Simulation summary

Calculations on oxygen interstitial close to the amorphous HfO2/amorphous InGaZnO4 interface (1.6 Å inside amorphous InGaZnO4 from interface 1, coordinated by 1 In, 1 O and 1 Zn in the 0 charge state and by 1 Hf, 1 In and 1 Zn in the -2 state) with HSE06 (remark: one site in one model; this method missed its lab check) yield an isotropic HFCC (17O) of the atom with the largest spin population, charge state -1 of -52.4 MHz. With ωB97M-V/SMD//B3LYP-D4, we obtain for the cleavage of the Ge–Ge bond in the Ge cluster model GeH2(GeH3)-GeH3 by aqueous HF2⁻ (direct reaction in 1 M etchant without forming an adduct, 6 extra explicit solvent waters) (remark: this method missed its lab check; no saddle was found, so a constrained structure stands in for it) a ΔG‡(TS1) vs. separated reactants, Ge-F forms, Ge-Ge breaks, 2 H transfers, 25 °C of 153.0 kJ mol⁻¹. With HISS, we obtain for Ga_Si near the Si3N4/GaN polar-face interfaces (GaN(0001)/a-Si3N4, Ga face, interface 1, 4.0 Å into a-Si3N4, site coordinated by 4 N) (remark: one site in one model; its rebonding leaves an atom further out short of a bond; involves a charge at which the stack's own anions bond to each other; the same calculation in HSE06 missed its lab check) a U_eff (q = 0) of -0.61 eV. Calculations on barium on the hafnium site neighboring niobium on the hafnium site (Ba_Hf–Nb_Hf) in monoclinic hafnia (charge 0, spin 1/2, about C1 symmetry, nucleus: Nb with 7 O at 1.82 to 2.28 Å, part of the defect, 4.68 Å from the atom with the most spin) with HSE06 (remark: transition-metal guests' couplings missed their lab check; this charge is never the stable one) yield a ⁹³Nb HFC principal value (smallest in magnitude) of -0.07 MHz, a ⁹³Nb principal hyperfine coupling constant of intermediate magnitude of -0.62 MHz, a largest-magnitude principal value of the ⁹³Nb hyperfine tensor of -0.76 MHz and a core contribution to the ⁹³Nb Fermi contact term of 0.01 MHz.